Crystal	Symmetry	Case	Theory	Result
Hg2GeSe4	I-4	-	r2SCAN	E_form -0.29 eV per atom
LuCuSeS	P3m1	-	PBEsol	average volume per atom 20.3 Å³/atom
Pd₅Tl₂Ge	Pbam	-	r2SCAN	E_form -0.29 eV per atom
gadolinium pyrosilicate	P2₁/c	-	HSE06	theoretical bandgap 6.43 eV
NbSb2	C2/m	-	r2SCAN	incompressibility 103 GPa
IrTa3W2CN3	Pmm2	-	PBEsol	average volume per atom 11.4 Å³/atom
NbOsSb	F4̄3m	-	HSEsol	average volume per atom 19.2 Å³/atom
Os₂BeSi₂	I4/mmm	-	PBEsol	crystal density 12.25 g/cc; E_compound − E_competing phases 76 meV per atom; DOS at E_F 0.15 per eV per atom
BaLaScRuSiO₃	P4/nmm	-	r2SCAN	average volume per atom 16.7 Å³/atom
Pb2Ta2O7	Cmc21	-	r²SCAN+rVV10	shear elastic modulus 62 GPa; Young's modulus of elasticity 156 GPa
WNiB	P6̄2m	interstitial H	r2SCAN	binding energy of an extra hydrogen atom to the host lattice -1.01 eV; ΔV on adding one H atom 2.3 Å3; Δμ_tot of the cell upon incorporation of a single H atom 0.00 μB
Bi₁₆Ti₁₄RuWO₅₆	C2	-	HSE06	theoretical bandgap 1.19 eV
LiCr4N5	I4/m	(101) surface	r2SCAN	surface formation energy 1.69 J m-2
Mn2InN	P63/mmc	-	r2SCAN	maximum on-site magnetic moment 3.43 μB; saturation magnetic polarisation J_s 0.00 T; magnitude of the spin polarisation P at the Fermi energy 0.00 %; energy of the lowest non-ferromagnetic order relative to the ferromagnetic state -256 meV per magnetic atom
VW (001)	Cmmm	-	r2SCAN	surface formation energy 3.15 J m-2
RbK2In3O6	P-3m1	-	HSE06	theoretical bandgap 3.69 eV